Formula	System	Theory	Remark	Result
HfO2/SiO2 bilayer on (001)-oriented Si0.75Ge0.25 epitaxially strained to the Si lattice	O atom (bonded to 2 Si at 1.61 to 1.63 Å with an angle of 147°; 2.5 Å from the defect's centre; 1.0 Å into the amorphous SiO2 from the Si0.75Ge0.25/SiO2 interface at the channel's upper face) at an O vacancy with added F (charge +1; at the Si0.75Ge0.25/SiO2 interface at the channel's upper face) in a stack	PBEsol ΔSCF on HSE06 geometries	atoms' shifts narrowly missed their lab check; one small model of the interface; the alloy is an ordered stand-in	core-level O 1s binding-energy shift (relative to the mean line inside the amorphous SiO2 on the channel's upper face without the defect) 0.07 eV; initial-state part of the O 1s shift (relative to the mean line inside the amorphous SiO2 on the channel's upper face without the defect) 0.65 eV; final-state (screening) part of the O 1s shift (relative to the mean line inside the amorphous SiO2 on the channel's upper face without the defect) -0.58 eV
a-In-Zn-O (cation ratio In:Zn = 1:1)	O atom (neighbours Zn at 1.92 Å (which has 3 O), In at 2.21 Å (6 O), In at 2.22 Å (5 O), In at 2.48 Å (4 O); 2.47 Å from the defect) at an O vacancy holding one H (charge +1; as H on metal; the missing O was bonded to 1 In and 2 Zn; nearest metals Zn at 1.8 Å, In at 2.1 Å, Zn at 2.4 Å, Zn at 3.4 Å and Zn at 3.5 Å)	LAK ΔSCF on r²SCAN geometries	not checked against measurements; a learned potential made the glass; the structure isn't a minimum in HSE06; without the cell's charged background, about 0.2 eV higher per unit of positive charge	core-level O 1s binding-energy shift (relative to its element's mean in the defect-free film) 0.14 eV
pristine Cu(111)	O atom (bonded to 3 Cu of the surface; one of 2 alike) of the adsorbed product of the step O2 → O* + O* (O2 dissociates at its O-O bond), coverage = 1.14/nm2	r²SCAN ΔSCF on r²SCAN+rVV10 geometries	not checked against measurements; the product may have lower forms	core-level O 1s binding-energy shift (relative to O bonded to 2 H in gaseous H2O, after adding the adsorbate-free surface's work function) -6.06 eV; initial-state part of the O 1s shift (relative to O bonded to 2 H in gaseous H2O, after adding the adsorbate-free surface's work function) 0.25 eV; final-state (screening) part of the O 1s shift (relative to O bonded to 2 H in gaseous H2O, after adding the adsorbate-free surface's work function) -6.31 eV
SiO2 on 4H-SiC(11-20)	O atom (bonded to 3 Si at 1.79 to 1.84 Å; 0.3 Å from the defect's centre; 1.0 Å into the 4H-SiC from the interface) at a C vacancy (charge +2; 0.8 Å into the 4H-SiC from the interface) in a stack	r²SCAN ΔSCF on HSE06 geometries	atoms' shifts narrowly missed their lab check; one small model of the interface; atoms move off their sites	core-level O 1s binding-energy shift (relative to the same atom without the defect) 2.71 eV